lanthanum diphosphide (Cc) was studied in r²SCAN, where its frequency of the strongest Raman-active phonon equals 377 cm⁻¹, its percentage share of the strongest Raman line in the spectrum's area equals 7, its scattering efficiency of the strongest Raman line equals 2400 ×10⁻⁹ per cm per sr, its Raman efficiency (total) equals 37000 ×10⁻⁹ per cm per sr and its average electronic permittivity ε_el equals 13.54.